Calculated properties

At the HSE06 hybrid DFT level, a regular Si-Si bond with 2 added H atoms near the SiO2/Si0.75Ge0.25(001) interface, Si0.75Ge0.25 strained to Si (within Si0.75Ge0.25, 1.5 Å from interface no. 1) (remark: one site in one model; one charge is only metastable; this method missed its lab check) shows a transition level above valence band of Si0.75Ge0.25 (+2/+1) of -1.10 eV.

According to TASK, Te on Si's site near the interface of pseudomorphic Si0.75Ge0.25 on Si(001) (2.1 Å into the Si0.75Ge0.25 from interface 1, at a site bonded to 4 Si) (remark: one site in one model; includes a wider rearrangement of the stack; the same calculation in HSE06 missed its lab check) has a transition level above valence band of Si0.75Ge0.25 (+2/+1) of 0.36 eV and a transition level above valence band of Si0.75Ge0.25 (+1/0) of 0.64 eV.

At the HSE06 hybrid DFT level, a near-interface V_Ge for HfO2/SiO2 on Si0.75Ge0.25(001) with the in-plane lattice constant of Si (Si0.75Ge0.25 side of interface 4 (lower (001) face, against SiO2), 3.1 Å deep, coordinated by 2 Ge + 2 Si) (remark: one site in one model; not converged with the cell's size; this method missed its lab check) shows a transition level above valence band of Si0.75Ge0.25 (+1/0) of 0.03 eV, a transition level below conduction band of Si0.75Ge0.25 (+1/0) of 0.88 eV, a transition level above valence band of amorphous HfO2 (+1/0) of 3.52 eV, a transition level below conduction band of amorphous HfO2 (+1/0) of 2.03 eV, a transition level above valence band of amorphous SiO2 (+1/0) of 4.09 eV and a transition level below conduction band of amorphous SiO2 (+1/0) of 3.38 eV.